First-principles data

crystal & space group & case & theory & remark & result \\
\hline
3C-silicon carbide & F$\bar{4}$3m & substitutional zinc impurity at the silicon site, 3C polytype, charge 0, spin 1, about C3v symmetry, nucleus: C with 3 Si at 1.84 Å and 1 Zn at 1.96 Å, 3.36 Å from the atom with the most spin & r2SCAN on HSE06 geometries & in a test radical the isotropic part was over 25% off the all-electron value & carbon-13 contact hyperfine coupling -0.77 MHz; ¹³C anisotropic hyperfine parameter b (A∥ = a + 2b) -1.28 MHz \\
carbon & Fd$\bar{3}$m & complex of a substitutional aluminum atom and a substitutional beryllium atom, charge +1, spin 1, about C3v symmetry, nucleus: C with 4 C at 1.53 to 1.54 Å, 2.42 Å from the atom with the most spin, mean of 6 alike & PBEsol on HSE06 geometries & - & carbon-13 contact hyperfine coupling 5.24 MHz; ¹³C anisotropic hyperfine parameter b (A∥ = a + 2b) 2.06 MHz; net spin within the atom's Voronoi cell 0.029 electrons \\